First-principles data

GFN1-xTB (tight binding) predicts that SnGe₂Si₂ (R3m) (-3.6% biaxial strain in the (0001) plane, other dimensions held) has a strain energy Es of 33.22 meV atom⁻¹ and an average in-plane stress (tensile positive) of -6.398 GPa. SevenNet-0+D3(BJ) (machine-learned potential) gives GeSi₅N₈ (Pm) (-2.4% biaxial strain in the (010) plane) a volume per atom of 10 Å³ per atom. HSE06@PBE gives a sheet of BiSbTe3 (-1.5% biaxial strain in its plane) (remark: doubtful) an electron affinity χ of 3.8 eV. MACE-MPA-0 (machine-learned potential) predicts that InAg3O2 (Cmme) has a volume per atom of 19 Å³ per atom. DFT (LDA) predicts that In₄NAs₃ (Pmm2) (+2% biaxial strain in the (010) plane, other dimensions held) has a nearest-neighbor distance averaged over all atoms of 2.408 Å, a smallest first-neighbour distance of arsenic of 2.585 Å and a longest As–neighbour distance in the first coordination sphere of 2.683 Å. DFT-PBEsol gives defect chalcopyrite HgAl₂Te₄ (on the lattice of HgGa2Te4) a nearest-neighbor distance averaged over all atoms of 2.658 Å and a mean distance between the aluminum site and the 4 closest atoms of 2.634 Å. DFT-PBEsol predicts that NaAgCl₂ (P-3m1) (-0.75% biaxial strain in the (0001) plane) has a volume per atom of 21 Å³ per atom. DFT-PBE gives NbW₇ (Im-3m) a volume per atom of 16 Å³ per atom.